Simulation summary

compound, system, theory, remark, result
amorphous InGaZnO4 of low density (5.53 g/cm³), "Zn atom (neighbours O at 1.96, 1.97, 2.04 and 2.05 Å; nearest metal In at 3.13 Å; 5.34 Å from the defect) at an O vacancy holding one H (charge 0; as H on metal; the missing O was bonded to 2 In and 1 Ga; nearest metals In at 1.7 Å, In at 2.1 Å, Ga at 2.9 Å, Zn at 3.0 Å and Ga at 3.1 Å)", HSE06 on r2SCAN geometries, a learned potential made the glass; it may ionize in a larger cell; this form is never the stable one in HSE06, s-projected atomic spin population (PAW sphere) 0.003 electrons; p-orbital spin population in the atom's PAW sphere 0.003 electrons; local d spin magnetization in the PAW sphere 0.001 electrons
amorphous Ga-Zn oxide (Ga:Zn = 1:2), "O atom (neighbours Ga at 1.83 Å (which has 3 O), Ga at 1.91 Å (5 O), Zn at 1.98 Å (4 O); 2.83 Å from the defect) at an O vacancy (charge +1; the missing O was bonded to 3 Ga and 1 Zn; nearest metals Ga at 1.7 Å, Ga at 1.9 Å, Ga at 2.3 Å, Zn at 2.4 Å and Ga at 3.1 Å)", r²SCAN, a learned potential made the glass; this form is never the stable one in HSE06, s-projected atomic spin population (PAW sphere) 0.005 electrons; p-orbital spin population in the atom's PAW sphere 0.048 electrons